DFT results

Crystal, Space group, Case, Theory, Result, measured
monoclinic ScV3O9, C2/c, (1 0 -1) slab, r2SCAN+rVV10, surface energy γ 0.79 J/m2, -
Al2SiO5, I41/amd, -, r2SCAN meta-GGA, ΔEf -3.20 eV/atom, Al2SiO5 (phase not stated): formation enthalpy -619.5 kcal/mol (298 K)